Calculated properties

| formula | symmetry | case | theory | remark | defect formation energy [eV] |
|---|---|---|---|---|---|
| MgTi5 | P-6m2, No. 187 | neutral Ti monovacancy (site 3 of 3), Ti-rich limit, 24-atom supercell | hybrid DFT (HSE06) | doubtful: it includes the strain energy of another functional's geometry | 2.19 |